- orthorhombic Co2NbScSb2 in Pmn2_1, no. 31, (010) face, 8.4 Å film: r2SCAN+rVV10 CBM depth below vacuum 4.2 eV
- orthorhombic GaTlO2 in Ima2, no. 46, neutral interstitial argon, 32-atom cell: GGA-PBEsol theoretical widest band gap in the vicinity of the Fermi level 1.819 eV, theoretical electronic gap between occupied and empty levels 1.819 eV
- cubic Ir4WMo3Zr4Hf4 in P-43m, no. 215: DFT-LDA atomic volume 17 A^3/atom
- Mg5AuZn2 in I4/mcm: vdW-DF3-opt1 DOS within ~0.4 eV of EF 0.307 states/eV per atom
- monoclinic SnPbS2 in C2/m, no. 12, (010) face, 6.2 Å film: HSE theoretical E_gap 0.8 eV; vs experiment: bulk SnPbS2 (Pnma): optical gap 1.05 eV
- Zr2InN in R-3m, (11-20) surface, 4.9 Å film: HSE (remark: doubtful: it includes the strain energy of another functional's geometry) surface energy γ 1.7 J/m^2
- orthorhombic Al3SbAs2 in Cmcm, no. 63: r²SCAN atomic volume 20 A^3/atom
- tetragonal CuRh2Mo in I4/mmm, no. 139, (100) face, 7.7 Å film: BEEF-vdW (remark: doubtful: it includes the strain energy of another functional's geometry) surface energy γ 2.4 J/m^2
- Ti5VRh6 in Immm: HISS DOS within ~0.4 eV of EF 0.327 states/eV per atom
- hexagonal NiPdLa2Sb2 in P-6m2, no. 187, (11-20) face, 9.0 Å film: vdW-DF2 ionization potential 4.2 eV
- tetragonal RhLaGe in I4_1md, no. 109, (110) face, 12.2 Å film: r²SCAN DOS within ~0.2 eV of EF 0.644 states/eV per atom
- Pb3ZnSTe3 in Amm2, (110) surface, 10.3 Å film: HSEsol ionization potential 5.1 eV
- monoclinic VZrO4 in C2/m, no. 12, neutral oxygen vacancy (site 1 of 4), 36-atom cell: PBE0 theoretical widest band gap in the vicinity of the Fermi level 2.891 eV, theoretical electronic gap between occupied and empty levels 2.891 eV, cell spin magnetic moment 8 μB, largest on-site spin moment 1.548 μB
- half-Heusler PtTiGe in F-43m, no. 216, vanadium at the titanium position, 1 in 8: OFR2 theoretical electronic gap between occupied and empty levels 0.000 eV
- NbS2, Se substituting for S in a sheet, 1 in 24: DFT-LDA (remark: doubtful: it includes the strain energy of another functional's geometry) substitution energy 0.9 eV
- Z-phase TaCrN in P4/nmm: DFT-LDA atomic volume 11 A^3/atom